Relaxed structures from a DFT study of the reaction MoO2(acac)2* → MoO2(CH3C(O)CHC(CH2)O)(acac)* + H* on Mo(321) precovered with 9.0 NH per nm²

They can include metastable forms and reference structures, such as a clean host or a free molecule. Learned potentials proposed many of the starting structures, and made any amorphous part.

A slab (H15Mo99N15), relaxed in rev-vdW-DF2 with the first 45 atoms held:
129
Lattice="13.6343 0 0 -5.9991 12.2436 0 0 0 27.5" pbc="T T F"
Mo 0 0 6
Mo 2.363 1.36 6
Mo 4.727 2.721 6
Mo 7.09 4.081 6
Mo 9.453 5.442 6
Mo -1.818 6.802 6
Mo 0.545 8.162 6
Mo 2.909 9.523 6
Mo 5.272 10.883 6
Mo 9.271 0.291 6.841
Mo 11.635 1.652 6.841
Mo 0.364 3.012 6.841
Mo 2.727 4.373 6.841
Mo 5.09 5.733 6.841
Mo 7.453 7.093 6.841
Mo -3.818 8.454 6.841
Mo -1.454 9.814 6.841
Mo 0.909 11.175 6.841
Mo 4.908 0.583 7.683
Mo 7.272 1.943 7.683
Mo 9.635 3.304 7.683
Mo -1.636 4.664 7.683
Mo 0.727 6.025 7.683
Mo 3.09 7.385 7.683
Mo 5.454 8.745 7.683
Mo 7.817 10.106 7.683
Mo -3.454 11.466 7.683
Mo 0.545 0.875 8.525
Mo 2.909 2.235 8.525
Mo 5.272 3.595 8.525
Mo 7.635 4.956 8.525
Mo 9.998 6.316 8.525
Mo -1.272 7.677 8.525
Mo 1.091 9.037 8.525
Mo 3.454 10.397 8.525
Mo 5.817 11.758 8.525
Mo 9.817 1.166 9.366
Mo 12.18 2.526 9.366
Mo 0.909 3.887 9.366
Mo 3.272 5.247 9.366
Mo 5.636 6.608 9.366
Mo 7.999 7.968 9.366
Mo -3.272 9.328 9.366
Mo -0.909 10.689 9.366
Mo 1.454 12.049 9.366
Mo 3.078 0.117 10.198
Mo 5.457 1.476 10.208
Mo 7.839 2.835 10.193
Mo 10.184 4.192 10.207
Mo -1.089 5.544 10.214
Mo 1.276 6.891 10.213
Mo 3.642 8.253 10.212
Mo 5.999 9.616 10.199
Mo -5.287 10.989 10.208
Mo 3.452 3.15 11.045
Mo 5.833 4.498 11.033
Mo 8.215 5.852 11.043
Mo -0.679 8.566 11.023
Mo 1.66 9.914 11.002
Mo 4.001 11.284 11.024
Mo 12.369 0.4 11.056
Mo 1.106 1.768 11.066
Mo -3.047 7.222 11.057
Mo 8.011 0.655 11.926
Mo 10.363 2.048 11.934
Mo 3.806 6.139 11.948
Mo 6.193 7.476 11.928
Mo -2.738 10.248 11.898
Mo -0.357 11.55 11.877
Mo -0.91 3.402 11.954
Mo 1.446 4.771 11.955
Mo 8.533 8.873 11.956
Mo 6.089 2.41 12.655
Mo 3.704 1.101 12.797
Mo 8.36 3.713 12.809
Mo 10.724 5.101 12.786
Mo -0.518 6.474 12.797
Mo 1.853 7.841 12.8
Mo 4.207 9.211 12.761
Mo 6.503 10.596 12.764
Mo -4.697 11.947 12.825
Mo -2.453 8.177 13.477
Mo -0.197 9.464 13.46
Mo 2.094 10.712 13.522
Mo 12.809 1.213 13.64
Mo 1.581 2.566 13.636
Mo 4.032 3.938 13.603
Mo 6.437 5.402 13.564
Mo 8.843 6.743 13.575
Mo 4.442 12.127 13.576
Mo 6.013 0.224 14.222
Mo -2.265 11.026 14.206
N 2.418 0.636 14.336
N 4.861 2.048 14.327
Mo 6.54 8.244 14.337
Mo 10.567 2.79 14.438
Mo -0.691 4.131 14.444
Mo 1.729 5.488 14.433
Mo 4.144 6.859 14.42
Mo 8.87 9.6 14.366
N 7.667 11.359 14.378
Mo 8.279 1.305 14.463
N 4.659 8.807 14.848
N 8.58 3.244 14.915
N 11.007 4.707 14.877
N -0.195 6.051 14.879
N 2.222 7.412 14.875
N 2.592 3.717 15.046
N 5.029 5.089 15.031
N 7.428 6.481 15.033
N -3.786 7.918 15.024
N 11.362 0.974 15.072
N 0.151 2.354 15.082
N 3.027 11.698 15.059
H 4.742 2.12 15.349
H 7.442 11.653 15.338
H 2.354 0.645 15.365
H 4.308 9.483 15.534
H 8.204 3.88 15.627
H 10.657 5.358 15.588
H -0.532 6.739 15.562
H 1.888 8.081 15.578
H 2.671 3.478 16.043
H 5.14 4.834 16.02
H 7.433 6.282 16.041
H -3.68 7.669 16.013
H 11.395 0.712 16.065
H 0.219 2.107 16.077
H 3.111 11.483 16.059
